the aqueous cleavage of the Ge-O bond of Ge(OH)-OGeOH (a cluster model of GeO) by HCl, 3 further explicit waters, etchant at 1 mol/L, its parts already together, associative path by LC-ωPBE-D3(BJ)/SMD//B3LYP-D4 (remark: this method missed its lab check) -> Gibbs energy of the product complex relative to the separated reactants (25 °C) -34.1 kJ/mol
the aqueous cleavage of the Si-N bond of SiH(OH)2-NHSiH3 (a cluster model of silicon nitride) by HF2⁻ with NH4⁺, 3 further explicit waters, etchant at 1 mol/L, its parts already together, associative path by ωB97M-V/C-PCM//B3LYP-D4 (remark: this method missed its lab check) -> Gibbs energy of the product complex relative to the separated reactants (25 °C) -24.2 kJ/mol
aqueous cleavage of the Si-Sb bond of SiF3-SbH2 (a cluster model of antimony-doped silicon) by water, extra explicit H2O: 3, medium: pure water, mechanism: associative by LC-ωPBE-D3(BJ)/SMD//B3LYP-D4 (remark: this method missed its lab check) -> Gibbs energy of the product complex relative to the separated reactants (25 °C) -56.4 kJ/mol
reaction of the ZrO<sub>2</sub> model cluster Zr(OH)<sub>3</sub>-OZr(OH)<sub>3</sub> with HF<sub>2</sub>⁻ and NH<sub>4</sub>⁺ in water that breaks the Zr–O bond, 3 extra explicit H2O, [preassociated etchant] = 1 M, via initial coordination of the entering group to the metal by ωB97M-V/SMD//B3LYP-D4 (remark: this method missed its lab check; includes the metal's uptake of water; the metal may hold too few waters; forms with a further bridge, which can be much lower, were left out) -> Gibbs energy of the product complex relative to the separated reactants (25 °C) -132.0 kJ/mol
aqueous cleavage of the Al-O bond of Al(OH)2(H2O)-OSi(OH)3 (a cluster model of a silicate of Al) by oxalic acid, 3 additional explicit water molecules, 1 M etchant, pathway in which the metal first binds the incoming group by PBE0-D3(BJ)/SMD//B3LYP-D4 (remark: this method missed its lab check; includes the metal's uptake of water; the metal may hold too few waters; forms with a further bridge, which can be much lower, were left out) -> Gibbs energy of the product complex relative to the separated reactants (25 °C) -64.5 kJ/mol
hydrolysis of the Si-Si bond in SiF<sub>3</sub>-SiH<sub>2</sub>OH (a cluster model of silicon) in aqueous solution, extra explicit H2O: 3, medium: pure water, mechanism: associative by ωB97M-V/SMD//B3LYP-D4 (remark: this method missed its lab check) -> Gibbs energy of the product complex relative to the separated reactants (25 °C) -112.5 kJ/mol
aqueous Si-Ge oxidation by CH3CO3H (SiGe cluster model: Si(GeH<sub>3</sub>)(SiH<sub>3</sub>)(OH)-GeH<sub>3</sub>), 3 extra explicit H2O, [etchant] = 1 M, multistep oxidation pathway by PBE0-D3(BJ)/SMD//B3LYP-D4 (remark: this method missed its lab check; a structure keeps a stray imaginary mode) -> Gibbs energy of the product complex relative to the separated reactants (25 °C) -415.3 kJ/mol
breaking of the Ge–O bond of cluster Ge(GeH<sub>3</sub>)<sub>2</sub>(OH)–OGeH<sub>3</sub> (model of the native oxide on germanium) by H<sub>3</sub>PO<sub>4</sub> in water, 3 additional explicit water molecules, 1 M etchant, associative mechanism by ωB97M-V/C-PCM//B3LYP-D4 (remark: this method missed its lab check) -> Gibbs energy of the product complex relative to the separated reactants (25 °C) 2.0 kJ/mol
aqueous cleavage of the Si-O bond of Si-OH at a corner of the cage Si4O6, whose other corners bear H (a cluster model of SiO2) by HF, 3 additional explicit water molecules, 1 M etchant, associative mechanism by r2SCAN-D4/SMD//B3LYP-D4 (remark: this method missed its lab check) -> Gibbs energy of the product complex relative to the separated reactants (25 °C) 28.1 kJ/mol
Y-O bond breaking by HCl(aq) in Y<sub>2</sub>O<sub>3</sub> modeled as an Y(OH)<sub>2</sub>(H<sub>2</sub>O)-OY(OH)<sub>2</sub>(H<sub>2</sub>O) cluster, 3 extra explicit H2O, [preassociated etchant] = 1 M, via initial coordination of the entering group to the metal by PBE0-D3(BJ)/SMD//B3LYP-D4 (remark: this method missed its lab check; includes the metal's uptake of water; the metal may hold too few waters; forms with a further bridge, which can be much lower, were left out) -> Gibbs energy of the product complex relative to the separated reactants (25 °C) -96.2 kJ/mol
Ti-N bond-breaking reaction in wet etching of an oxidized titanium nitride surface (modeled as the cluster TiF<sub>3</sub>-NH<sub>2</sub>) by aqueous H<sub>3</sub>PO<sub>4</sub>, 3 additional explicit water molecules, 1 M etchant, pathway in which the metal first binds the incoming group by ωB97M-V/SMD//B3LYP-D4 (remark: this method missed its lab check; includes the metal's uptake of water; the metal may hold too few waters) -> Gibbs energy of the product complex relative to the separated reactants (25 °C) -136.6 kJ/mol
breaking of the silicon-silicon bond in Si(OH)<sub>3</sub>-SiF<sub>3</sub> (a molecular model of silicon) by the F⁻ ion in water, 3 additional explicit water molecules, 1 M etchant, associative mechanism by ωB97M-V/SMD//B3LYP-D4 (remark: this method missed its lab check) -> Gibbs energy of the product complex relative to the separated reactants (25 °C) -94.3 kJ/mol
the aqueous cleavage of the Si-Si bond of Si(OH)3-SiH2SiH3 (a cluster model of silicon) by OH⁻, 3 further explicit waters, etchant at 1 mol/L, associative path by DLPNO-CCSD(T)/CBS//B3LYP-D4 plus ωB97M-V/SMD solvation (remark: this method missed its lab check) -> Gibbs energy of the product complex relative to the separated reactants (25 °C) -112.8 kJ/mol
the aqueous cleavage of the Si-Si bond of Si(SiH3)2F-SiH3 (a cluster model of silicon) by NH2O⁻, 3 further explicit waters, etchant at 1 mol/L, associative path by LC-ωPBE-D3(BJ)/SMD//B3LYP-D4 (remark: this method missed its lab check) -> Gibbs energy of the product complex relative to the separated reactants (25 °C) -112.7 kJ/mol